Computed values

When an O vacancy with 2 N in place of 2 O beside it near the interface of monoclinic HfO2(001) on amorphous SiO2 (within monoclinic HfO2, 0.2 Å away from interface no. 1) is calculated with DFT-HSE06 (remark: one site in one model; a metastable level; the defect moves or rebonds away from this site; includes a wider rearrangement of the stack; this method missed its lab check), the Et − EV (+1/0, m-HfO2) is 2.43 eV, the Et − EV (0/-1, m-HfO2) is 5.44 eV and the Et − EV (-1/-2, m-HfO2) is 4.12 eV.